- SrGeNb2O8 (space group C2/m), -3% biaxial strain in the (001) plane: HSE06 (remark: without LO-TO splitting) top optical phonon 945 cm⁻¹
- face-centered cubic platinum: r²SCAN electron-phonon coupling constant λ 0.680, electrons' mean free path at 300 K 5.104 nm [measured: electron–phonon coupling constant 0.6 (empirical, from tunnelling, Tc and specific heat)]